DFT results

At the transition-state theory with Eckart tunneling on ωB97M-V//ωB97X-D3(BJ) level, the gas-phase reaction HfCp2Cl2 + SiH(OSiH3)3 → Hf(Si(OSiH3)3)CpCl2 + CpH (second reactant: a molecular model of a hydride; surface modeled: silica) (remark: not checked against measurements) shows a common logarithm of the high-pressure limiting rate coefficient in cm³ molecule⁻¹ s⁻¹ at 100 °C of -50.7, a common logarithm of the high-pressure limiting rate coefficient in cm³ molecule⁻¹ s⁻¹ at 200 °C of -43.5, a common logarithm of the high-pressure limiting rate coefficient in cm³ molecule⁻¹ s⁻¹ at 300 °C of -38.7 and a common logarithm of the high-pressure limiting rate coefficient in cm³ molecule⁻¹ s⁻¹ at 400 °C of -35.4.
At the transition-state theory with Eckart tunneling on ωB97M-V//ωB97X-D3(BJ) level, the gas-phase insertion Pt(MeCp)(CH3)3 + SiH2 → Pt(SiH2CH3)(MeCp)(CH3)2 (remark: this method missed its lab check on rates; a lower saddle may exist; may be far slower at low pressure) shows a common logarithm of the high-pressure limiting rate coefficient in cm³ molecule⁻¹ s⁻¹ at 100 °C of -17.5, a common logarithm of the high-pressure limiting rate coefficient in cm³ molecule⁻¹ s⁻¹ at 200 °C of -16.9, a common logarithm of the high-pressure limiting rate coefficient in cm³ molecule⁻¹ s⁻¹ at 300 °C of -16.5 and a common logarithm of the high-pressure limiting rate coefficient in cm³ molecule⁻¹ s⁻¹ at 400 °C of -16.2.
At the transition-state theory with Eckart tunneling on CCSD(T)//ωB97X-D3(BJ) level, the bimolecular gas-phase addition step SiH4 + WO2Cl2 → WO(SiH3)(OH)Cl2 (remark: not checked against measurements; may be far slower at low pressure; its basis overbinds saddles with such heavy atoms, so the barrier is probably too low) shows a common logarithm of the high-pressure limiting rate coefficient in cm³ molecule⁻¹ s⁻¹ at 100 °C of -36.0, a common logarithm of the high-pressure limiting rate coefficient in cm³ molecule⁻¹ s⁻¹ at 200 °C of -31.3, a common logarithm of the high-pressure limiting rate coefficient in cm³ molecule⁻¹ s⁻¹ at 300 °C of -28.1 and a common logarithm of the high-pressure limiting rate coefficient in cm³ molecule⁻¹ s⁻¹ at 400 °C of -25.8.
According to transition-state theory with Eckart tunneling on r2SCAN-D4//ωB97X-D3(BJ), the gas-phase silylation SiHCl3 + SiHCl3 → Si2Cl6 + H2 (remark: not checked against measurements) has a common logarithm of the high-pressure limiting rate coefficient in cm³ molecule⁻¹ s⁻¹ at 100 °C of -52.0, a common logarithm of the high-pressure limiting rate coefficient in cm³ molecule⁻¹ s⁻¹ at 200 °C of -44.3, a common logarithm of the high-pressure limiting rate coefficient in cm³ molecule⁻¹ s⁻¹ at 300 °C of -39.1 and a common logarithm of the high-pressure limiting rate coefficient in cm³ molecule⁻¹ s⁻¹ at 400 °C of -35.5.
According to transition-state theory with Eckart tunneling on PW6B95-D3(BJ)//ωB97X-D3(BJ), the gas-phase reaction Ru(C2H5)Cp(CO) + SiH(OSiH3)3 → RuH(Si(OSiH3)3)(C2H5)Cp(CO) (second reactant: a molecular model of a hydride; surface modeled: silica) (remark: not checked against measurements) has a common logarithm of the high-pressure limiting rate coefficient in cm³ molecule⁻¹ s⁻¹ at 100 °C of -19.9, a common logarithm of the high-pressure limiting rate coefficient in cm³ molecule⁻¹ s⁻¹ at 200 °C of -19.0, a common logarithm of the high-pressure limiting rate coefficient in cm³ molecule⁻¹ s⁻¹ at 300 °C of -18.4 and a common logarithm of the high-pressure limiting rate coefficient in cm³ molecule⁻¹ s⁻¹ at 400 °C of -18.0.
At the transition-state theory with Eckart tunneling on PW6B95-D3(BJ)//ωB97X-D3(BJ) level, the gas-phase ligand-exchange reaction NbCl5 + Al(C2H5)3 → Nb(C2H5)Cl4 + Al(C2H5)2Cl (remark: not checked against measurements; in ωB97M-V at 300 °C it's limited by collisions, so only an upper bound; overstated, as the saddle lies below the reactants) shows a common logarithm of the high-pressure limiting rate coefficient in cm³ molecule⁻¹ s⁻¹ at 100 °C of -9.6, a common logarithm of the high-pressure limiting rate coefficient in cm³ molecule⁻¹ s⁻¹ at 200 °C of -9.6, a common logarithm of the high-pressure limiting rate coefficient in cm³ molecule⁻¹ s⁻¹ at 300 °C of -9.6 and a common logarithm of the high-pressure limiting rate coefficient in cm³ molecule⁻¹ s⁻¹ at 400 °C of -9.9.
According to transition-state theory with Eckart tunneling on ωB97M-V//ωB97X-D3(BJ), the gas-phase oxidative-addition pathway from Ru(CH2CHCHCH2)(CO)2 + NH3 to RuH(CH2CHCHCH2)(NH2)(CO)2 (remark: this method missed its lab check on rates; part of the path wasn't followed, so the barrier may be higher; may be far slower at low pressure) has a common logarithm of the high-pressure limiting rate coefficient in cm³ molecule⁻¹ s⁻¹ at 100 °C of -26.6, a common logarithm of the high-pressure limiting rate coefficient in cm³ molecule⁻¹ s⁻¹ at 200 °C of -23.9, a common logarithm of the high-pressure limiting rate coefficient in cm³ molecule⁻¹ s⁻¹ at 300 °C of -22.1 and a common logarithm of the high-pressure limiting rate coefficient in cm³ molecule⁻¹ s⁻¹ at 400 °C of -20.8.
At the transition-state theory with Eckart tunneling on r2SCAN-D4//ωB97X-D3(BJ) level, the gas-phase ligand exchange Si(CH3)3(N(CH3)2) + Al(CH3)3 → Si(CH3)4 + Al(N(CH3)2)(CH3)2 (remark: not checked against measurements) shows a common logarithm of the high-pressure limiting rate coefficient in cm³ molecule⁻¹ s⁻¹ at 100 °C of -26.4, a common logarithm of the high-pressure limiting rate coefficient in cm³ molecule⁻¹ s⁻¹ at 200 °C of -24.4, a common logarithm of the high-pressure limiting rate coefficient in cm³ molecule⁻¹ s⁻¹ at 300 °C of -23.1 and a common logarithm of the high-pressure limiting rate coefficient in cm³ molecule⁻¹ s⁻¹ at 400 °C of -22.2.
According to transition-state theory with Eckart tunneling on PW6B95-D3(BJ)//ωB97X-D3(BJ), the gas-phase reaction Ru(chd)(CO)2 + HOSiH2OSiH2OH → RuH(OSiH2OSiH2OH)(chd)(CO)2 (second reactant: a molecular model of a pair of neighbouring silanols; surface modeled: silica; chd: 1,3-cyclohexadiene) (remark: not checked against measurements; a proton relay through the neighboring OH wasn't searched, and can be far lower) has a common logarithm of the high-pressure limiting rate coefficient in cm³ molecule⁻¹ s⁻¹ at 100 °C of -26.7, a common logarithm of the high-pressure limiting rate coefficient in cm³ molecule⁻¹ s⁻¹ at 200 °C of -24.7, a common logarithm of the high-pressure limiting rate coefficient in cm³ molecule⁻¹ s⁻¹ at 300 °C of -23.3 and a common logarithm of the high-pressure limiting rate coefficient in cm³ molecule⁻¹ s⁻¹ at 400 °C of -22.3.
At the transition-state theory with Eckart tunneling on r2SCAN-D4//ωB97X-D3(BJ) level, the gas-phase reaction AlH(CH3)2 + N2H4 → Al(NH2NH)(CH3)2 + H2 (remark: the same calculation in ωB97M-V missed its lab check on rates) shows a common logarithm of the high-pressure limiting rate coefficient in cm³ molecule⁻¹ s⁻¹ at 100 °C of -11.7, a common logarithm of the high-pressure limiting rate coefficient in cm³ molecule⁻¹ s⁻¹ at 200 °C of -12.2, a common logarithm of the high-pressure limiting rate coefficient in cm³ molecule⁻¹ s⁻¹ at 300 °C of -12.4 and a common logarithm of the high-pressure limiting rate coefficient in cm³ molecule⁻¹ s⁻¹ at 400 °C of -12.6.